Simulation summary

At the DFT (LDA) level, Cr substituting for Al in β-Al2TiO5 (Cmcm) (8.33% Cr) shows a net magnetic moment of the simulation cell (spin only) of 3 Bohr magnetons and a largest local magnetic moment (spin contribution) of 2.866 Bohr magnetons.
At the r2SCAN+rVV10 level, In replacing Pb in trigonal Bi2Pb2Se5 (P-3m1) (substituted fraction x = 1/8) (remark: doubtful: the moment doesn't fit the electron count, so bands are partly filled on this k-mesh) shows a net magnetic moment of the simulation cell (spin only) of 0.780 Bohr magnetons and a largest local magnetic moment (spin contribution) of 0.178 Bohr magnetons.
At the DFT-r2SCAN level, Gd replacing Sc in 3R-CuO2Sc (substituted fraction x = 1/7) shows a net magnetic moment of the simulation cell (spin only) of 7 Bohr magnetons and a largest local magnetic moment (spin contribution) of 6.898 Bohr magnetons.
At the DFT-r2SCAN level, S replacing O (site 2 of 3) in melilite-type Ge2MnO7Sr2 (substituted fraction x = 1/28) shows a net magnetic moment of the simulation cell (spin only) of 20 Bohr magnetons and a largest local magnetic moment (spin contribution) of 4.202 Bohr magnetons.
At the DFT-r2SCAN level, Hf replacing Bi in eulytine (bismuth orthosilicate) (substituted fraction x = 1/8) shows a net magnetic moment of the simulation cell (spin only) of 1 Bohr magnetons and a largest local magnetic moment (spin contribution) of 0.060 Bohr magnetons.
According to optPBE-vdW, a neutral Sb-site vacancy in orthorhombic CsLi2Sb (Pmmn) (simulation box of 32 atoms) (remark: doubtful: the moment doesn't fit the electron count, so bands are partly filled on this k-mesh) has a net magnetic moment of the simulation cell (spin only) of 0.508 Bohr magnetons and a largest local magnetic moment (spin contribution) of 0.006 Bohr magnetons.
According to r2SCAN+rVV10, P replacing Zn in monoclinic zinc molybdenum oxide (substituted fraction x = 1/4) has a net magnetic moment of the simulation cell (spin only) of 3 Bohr magnetons and a largest local magnetic moment (spin contribution) of 1.097 Bohr magnetons.
According to DFT (LDA), Ga replacing Sn in rhombohedral thallium trichlorostannate (TlSnCl3) (R-3) (substituted fraction x = 1/6) has a net magnetic moment of the simulation cell (spin only) of 1 Bohr magnetons and a largest local magnetic moment (spin contribution) of 0.401 Bohr magnetons.
At the PBEsol+D3(BJ) level, Ge replacing P (site 1 of 3) in tetragonal ordered Ga0.4Al0.6P (I-4m2) (substituted fraction x = 1/25) (remark: doubtful) shows a net magnetic moment of the simulation cell (spin only) of 0.081 Bohr magnetons and a largest local magnetic moment (spin contribution) of 0.007 Bohr magnetons.
At the r2SCAN+rVV10 level, a neutral In vacancy (next to 3 P and 1 Sb) in In4P2AsSb (P3m1) (32-atom cell) (remark: doubtful: the moment doesn't fit the electron count, so bands are partly filled on this k-mesh) shows a net magnetic moment of the simulation cell (spin only) of 1.172 Bohr magnetons and a largest local magnetic moment (spin contribution) of 0.225 Bohr magnetons.
At the DFT (LDA) level, S replacing I (site 1 of 2) in orthorhombic Br2I2Nb (Immm) (substituted fraction x = 1/16) shows a net magnetic moment of the simulation cell (spin only) of 0.999 Bohr magnetons and a largest local magnetic moment (spin contribution) of 0.286 Bohr magnetons.
At the r2SCAN+rVV10 level, a neutral P-on-Co antisite in LiCoPO4 (C2/c) (42-atom cell) shows a net magnetic moment of the simulation cell (spin only) of 14 Bohr magnetons and a largest local magnetic moment (spin contribution) of 2.557 Bohr magnetons.
At the HSE06+D3(BJ) level, a neutral Ga-site vacancy (site 1 of 7) in triclinic Ga7InSe6Te2 (P1) (simulation box of 32 atoms) (remark: doubtful) shows a net magnetic moment of the simulation cell (spin only) of 0.500 Bohr magnetons and a largest local magnetic moment (spin contribution) of 0.065 Bohr magnetons.
According to DFT-PBEsol, a neutral Al-site vacancy in orthorhombic AlN6Sc5 (Pmmm) (simulation box of 48 atoms) (remark: doubtful) has a net magnetic moment of the simulation cell (spin only) of 0.268 Bohr magnetons and a largest local magnetic moment (spin contribution) of 0.041 Bohr magnetons.
At the DFT-HSE06 level, Cr replacing Ag in 2H delafossite silver aluminium oxide (substituted fraction x = 1/8) shows a net magnetic moment of the simulation cell (spin only) of 5 Bohr magnetons and a largest local magnetic moment (spin contribution) of 3.515 Bohr magnetons.
At the r2SCAN+rVV10 level, S replacing O in cubic NiO6RaSrW (F-43m) (substituted fraction x = 1/24) (remark: not the ground state) shows a net magnetic moment of the simulation cell (spin only) of 8 Bohr magnetons and a largest local magnetic moment (spin contribution) of 1.717 Bohr magnetons.